Computed values

tetragonal P42/nmc Hf0.5Zr0.5O2 with Be substituting 3.12% of the cation sites and charge-compensating vacancies on 1.56% of the O sites, clamped to the polar phase's (111) plane at +2% biaxial strain, in its own lowest orientation, one quasi-random Zr16Hf15BeO63 cell by DFT (LDA) (remark: not checked against measurements; the tetragonal cell is distorted, and is tetragonal only on average) -> mean optical permittivity 5.23
Sn(NMe2)4 adsorbed on bare Si(100), with buckled dimers (p(2×2)), coverage 0.85 per nm², intact by r²SCAN+rVV10 (remark: at best metastable, as a reacted form is lower in r2SCAN+rVV10) -> deformation energy of the surface 0.60 eV, deformation energy of the adsorbate 1.07 eV, interaction energy of the deformed adsorbate and surface -3.67 eV, nonlocal dispersion term of the adsorption energy -0.77 eV
Ru cluster with 5 atoms on Rh(111), lowest form found, unreacted with the surface by DFT-PBEsol (remark: the same calculation in r2SCAN+rVV10 missed its lab check) -> binding energy per atom against isolated adatoms (positive if bound) 1.03 eV, energy to detach one atom as an isolated adatom 1.25 eV, energy per atom relative to the bulk metal 1.39 eV, binding energy per atom against free atoms (positive if bound) 6.38 eV, energy to split into adsorbed clusters of 3 and 2 atoms 1.79 eV
fcc Ir(111) / melt-quenched TaN (≈ 10 Å) / fcc Ir(111) trilayer, the lowest in energy of 3 small samples, listed from the bottom up, close-packed rows parallel, the two leads aligned by DFT-r2SCAN (remark: this method missed its lab check; a learned potential made the glass; the film is partly ordered) -> rigid work of separation (at the weakest rigid cut) 3.73 J/m², relaxed work of separation (at the weakest rigid cut) 3.50 J/m², rigid work of separation (between the lower Ir and the TaN) 6.76 J/m², rigid work of separation (between the TaN and the upper Ir) 6.81 J/m²
formation of the Br⁺ fragment ion from gaseous RuBr(CO)2⁺ by neutral loss of Ru(CO)2 by ωB97M-V//ωB97X-D3(BJ) (remark: not checked against measurements) -> dissociation energy at 0 K 6.56 eV
a-InGaZnO4 at a low density of 4.75 g/cm³, In atom (with a share of the trapped electrons; neighbours O at 2.15, 2.17, 2.19 and 2.58 Å; nearest metal Ga at 2.65 Å; 1.97 Å from the defect) at an O vacancy holding one H (charge -1; as H on metal; the missing O was bonded to 2 In and 1 Ga; nearest metals Ga at 1.9 Å, In at 2.0 Å, In at 2.2 Å, Zn at 3.3 Å and Zn at 3.4 Å) by DFT-r2SCAN (remark: a learned potential made the glass; the structure isn't a minimum in HSE06; metals trap two of the electrons, and in HSE06 such forms are almost never as stable as charge +1) -> gain of s electrons in the atom's sphere (relative to the same atom without the defect) 0.16
β-Si3N4(0001) slab whose surface carries 6.0 F atoms and 6.0 NH species per nm², ligand transfer F* + Si(CH3)4 → CH3* + SiF(CH3)3, which hands CH3 to a top Si atom (originally bonded to 3 N and 1 F), 1.50 nm² cell by transition-state theory on HSE06-D3(BJ)//r²SCAN+rVV10 (remark: r2SCAN+rVV10 missed its lab check on barriers; a lower path may exist) -> log10 of the rate constant of crossing the barrier in s⁻¹ (from the adsorbed state, 150 °C) -29.0, log10 of the rate constant of crossing the barrier in s⁻¹ (from the adsorbed state, 250 °C) -21.1, log10 of the rate constant of crossing the barrier in s⁻¹ (from the adsorbed state, 350 °C) -15.7
lone Pt adatom on Ti-terminated TiN(111) with nothing else adsorbed by r²SCAN+rVV10 (remark: this method missed its lab check on metal adatoms; the program warned about an electronic state; the slab's magnetism may be an artefact) -> adsorption energy from the free atom (negative if bound) -7.127 eV
cubic PtAl [P213], carbon displaced off-center from the platinum lattice site by DFT-PBEsol (remark: not checked against measurements) -> formation energy relative to that of C's most stable site (extreme Pt-rich limit, where a native defect costs no energy) 1.78 eV, formation energy relative to that of C's most stable site (extreme Al-rich limit, where a native defect costs no energy) 0.00 eV, formation energy relative to that of C's most stable site (chemical potentials midway between their two extremes) 0.68 eV
wurtzite ZnO [P63mc], Au on Zn's site, charge 0, spin 1/2, about Cs symmetry, nucleus: O with 3 Zn at 1.92 Å, 2.53 Å from the atom with the most spin by PBEsol on HSE06 geometries -> isotropic ¹⁷O hyperfine coupling a -11.5 MHz, axial ¹⁷O hyperfine coupling b (A∥ = a + 2b) -5.88 MHz, quadrupole coupling eQVzz/h of ¹⁷O 1.41 MHz, net spin on the atom (in its Voronoi cell) 0.037 electrons
wurtzite ZnO alloyed with Be at 25% of the cation sites, (0001) film at +2% biaxial strain, one quasi-random Zn36Be12O48 cell by r²SCAN+rVV10 -> volume per cation site 20.98 Å³, c/a ratio 1.550, mean internal parameter u 0.3889, mean in-plane stress (positive if tensile) 5.1 GPa
bare Mo(110) slab, reaction SiPh(OMe)3 → C9H13O3Si* + H* (by C-H scission; SiPh(OMe)3 = trimethoxy(phenyl)silane), 1.12 nm² cell by rev-vdW-DF2//r²SCAN+rVV10 (remark: not checked against measurements) -> reaction energy (from the separated reactants to the adsorbed products) -4.48 eV
Ru(0001) with one hcp-bound O atom per four top-layer Ru atoms (2×2 periodicity), Br atom (bonded to Hf, and to 3 Ru of the surface; one of 2 alike) of intact adsorbed HfBr4, coverage 0.99 per nm² by r²SCAN+rVV10 (remark: partly dissociated, with a bond stretched by over 18%; a bond of the surface opens) -> bond length Br-Hf 2.93 Å, shortest bond length Br-Ru (to the surface) 2.60 Å, longest bond length Br-Ru (to the surface) 2.84 Å, height above the adsorbate-free surface's top heavy atom 1.1 Å
amorphous In-Ga-Zn oxide (In:Ga:Zn = 1:2:1), O atom (bonded to 3 Ga; 3.78 Å from the defect) at an O vacancy holding one H (charge -1; as H on metal; the missing O was bonded to 2 In and 1 Ga; nearest metals Ga at 1.6 Å, In at 1.9 Å, In at 2.3 Å, In at 3.2 Å and Zn at 3.3 Å) by DFT-r2SCAN (remark: not checked against measurements; a learned potential made the glass; metals trap two of the electrons, and in HSE06 such forms are almost never as stable as charge +1; without the cell's charged background, about 0.2 eV higher per unit of positive charge; with the core hole its sign may differ) -> initial-state O 1s binding-energy shift (relative to its element's mean in the defect-free film) 0.79 eV, initial-state O 1s binding-energy shift (relative to the same atom without the defect) -0.04 eV
Cl on O's site in amorphous In-Ga oxide (In:Ga = 1:5), at an O site originally bonded to Ga at 1.85 Å, Ga at 1.86 Å, In at 2.18 Å, Fermi level at the conduction band minimum, against ½Cl2 and ½O2 by DD-PBE0 (remark: a learned potential made the glass; not checked against measurements; one site in one model) -> formation energy (charge +1) 2.83 eV
tetragonal lead titanium oxide [P4mm], Cu_i defect by DFT-r2SCAN -> Bader charge of the Cu atom (defect charge +3) 1.19 e, Bader charge of the Cu atom (defect charge +2) 1.03 e, Bader charge of the Cu atom (defect charge +1) 0.66 e
cubic yttrium(III) oxide [Ia-3], Nb_Y defect, on the 8a site with 6 O neighbours at a mean 2.28 Å by G0W0 from r²SCAN + r²SCAN relaxation energies (remark: less sure for a partly filled d or f shell; the host's gap may be too narrow; not converged with the cell's size; not checked against measurements) -> transition level above valence band (+2/+1) 3.85 eV
gas-phase dissociation MoCl3(NEt2)⁺ → MoCl2(NEt2)⁺ (rearranged) + Cl by ωB97M-V//ωB97X-D3(BJ) (remark: not checked against measurements) -> dissociation energy at 0 K 3.47 eV
gallium(III) arsenide [F-43m], ordered alloy formed by replacing 1 out of every 4 As atoms with Sb, neutral Ga4As3Sb cell of symmetry P-43m, in shear on (111) along [11-2], other stresses relaxed by DFT-r2SCAN -> volume change (at 1.4% shear strain) 0.0 %, volume change (at 3.5% shear strain) -0.1 %, volume change (at 7% shear strain) -0.1 %, volume change (at 10.5% shear strain) -0.2 %, volume change (at 14% shear strain) -0.3 %, volume change (at 17.5% shear strain) -0.5 %
tetragonal PdPb2 [I4/mcm], r2SCAN structure by r²SCAN+SOC -> mean Fermi velocity 6.79 ×10⁵ m/s
theta-aluminium oxide, V_O defect, charge -1, spin 1/2, on the O site with 3 Al at a mean 1.79 Å, about Cs symmetry, nucleus: O with 3 Al at 1.75 to 1.87 Å, 5.73 Å from the atom with the most spin by DD-PBE0 on HSE06 geometries -> isotropic ¹⁷O hyperfine coupling a -16.4 MHz, axial ¹⁷O hyperfine coupling b (A∥ = a + 2b) -1.97 MHz, quadrupole coupling eQVzz/h of ¹⁷O 3.40 MHz, net spin on the atom (in its Voronoi cell) 0.028 electrons
a-In–Ga–Zn–O with cation ratio In:Ga:Zn = 2:3:1, In atom (bonded to 6 O; to 5 O without the defect; 3.76 Å from the defect) at interstitial H (charge -1; as H on metal; nearest metals Ga at 1.5 Å, Ga at 1.9 Å, Ga at 3.1 Å, Ga at 3.6 Å and In at 3.8 Å) by DFT-r2SCAN (remark: not checked against measurements; a learned potential made the glass; usually not the lowest form at this charge; includes a lasting rearrangement of the glass; without the cell's charged background, about 0.2 eV higher per unit of positive charge; with the core hole its sign may differ) -> initial-state In 1s binding-energy shift (relative to its element's mean in the defect-free film) 0.10 eV, initial-state In 1s binding-energy shift (relative to the same atom without the defect) -0.32 eV
single HF molecule on freestanding graphene with a pore formed by removing two fused rings (ten carbons) and capping each of the 8 edge atoms with one H, at the transition state for passing through by r²SCAN+rVV10 (remark: within the noise) -> harmonic wavenumber of the guest with the sheet held still (4th highest mode) 91 cm-1, harmonic wavenumber of the guest with the sheet held still (5th highest mode, negative if imaginary) -58 cm-1
β-gallia, K_Ga defect, on the 4i site with 6 O neighbours at a mean 2.00 Å by DD-RSH-CAM (remark: a lower state may be missing) -> zero phonon line (electron capture at charge -1) 2.85 eV, relaxation energy (electron capture at charge -1) 1.42 eV, mean phonon energy (electron capture at charge -1) 55 meV, lower bound on the Huang Rhys factor (electron capture at charge -1) 25.8, classical barrier to nonradiative capture (electron capture at charge -1) 0.36 eV, emission peak if radiative (electron capture at charge -1) 1.43 eV